Calculated properties

Calculations on LiScIrP (F-43m) with vdW-DF3-opt1 yield a formation energy of -0.81 eV per atom.
Calculations on HfPd$_{2}$Si$_{2}$ (I4/mmm) with DFT-PBEsol (remark: doubtful: the cell is unstable against strain in DFT) yield an elastic constant C11 of 157.5 GPa, an elastic constant C12 of 208.9 GPa, an elastic constant C13 of 159.0 GPa, an elastic constant C33 of 285.9 GPa and an elastic constant C44 of 60.34 GPa.
With DFT-PBEsol, we obtain for MgBeGe$_{2}$P$_{4}$ (I-4) an elastic constant C13 of 58.54 GPa, an elastic constant C33 of 121.8 GPa, an elastic constant C44 of 54.86 GPa, a Poisson's ratio (Hill average) of 0.269, a longitudinal speed of sound in a polycrystal of 6.474 km/s and a transverse speed of sound in a polycrystal of 3.641 km/s.
Calculations on KCdCl$_{2}$Br (P4/mmm) with rSCAN yield a volume of 29.6 Å³ per atom.
Calculations on Ca$_{2}$Pd$_{3}$Si (R-3m) with DFT-r2SCAN yield a resistivity times mean free path, ρλ (along c) of 14.86 10⁻¹⁶ Ω m².
Calculations on La$_{2}$Ni$_{2}$SiP (P-6m2) with DFT-r2SCAN (remark: doubtful: two programs disagree under PBEsol) yield a resistivity times mean free path, ρλ (along c) of 458.1 10⁻¹⁶ Ω m².
With PET-MAD-S 1.6 (machine-learned potential), we obtain for BeZnSe$_{2}$ (Pmn2$_{1}$) a mean lattice thermal conductivity at 300 K of 18.81 W/(m K) and a mean lattice thermal conductivity at 300 K with a single isotope of each element of 20.33 W/(m K).
Calculations on BaLaS$_{2}$F (P4/nmm) (biaxial ε$_{∥}$ = +0.5%, (100) plane) with DFT-PBEsol yield a volume of 25.3 Å³ per atom.
Calculations on HgZnCd$_{2}$SSe$_{3}$ (Cm) with DFT-HSE06 yield a density of 5.922 g/cm³, a mean distance to the nearest neighbour of 2.516 Å, a lattice constant a of 13.96 Å, a lattice constant b of 4.220 Å, a lattice constant c of 7.340 Å and a β of the conventional cell of 99.84 °.
With DFT-HSE06, we obtain for Rb$_{3}$LaBr$_{6}$ (R-3) a theoretical band gap of 5.72 eV.
With DFT-HSE06, we obtain for RbPS$_{2}$ (Cc) a volume of 31.7 Å³ per atom.
With DFT-r2SCAN, we obtain for L12 PdCu$_{3}$ (Pm-3m) (at 1.5 gigapascals) (remark: without LO-TO splitting) a highest zone-center phonon frequency of 248 cm⁻¹.
Calculations on PdGa$_{2}$S$_{4}$ (C2/m) (cell parameters taken from FeGa$_{2}$S$_{4}$) with TASK yield a density of states within about 0.2 eV of the Fermi level of 0.580 states/eV per atom.
Calculations on KAgTe (P-6m2) with DFT-PBEsol yield a lowest optical phonon at the zone centre (negative if imaginary) of 59.54 cm⁻¹, a mean lattice thermal conductivity at 300 K of 1.556 W/(m K), a lattice thermal conductivity across the c axis at 300 K of 1.994 W/(m K), a lattice thermal conductivity along the c axis at 300 K of 0.682 W/(m K) and a mean lattice thermal conductivity at 300 K with a single isotope of each element of 1.565 W/(m K).
With DFT-PBEsol, we obtain for CaScCu$_{2}$Pb$_{2}$ (P-3m1) (biaxial ε$_{∥}$ = +1%, (0001) plane) a volume of 21.6 Å³ per atom.
Calculations on In$_{2}$CF$_{2}$ (P-3m1) with rVV10 (remark: without LO-TO splitting) yield a highest zone-center phonon frequency of 410 cm⁻¹.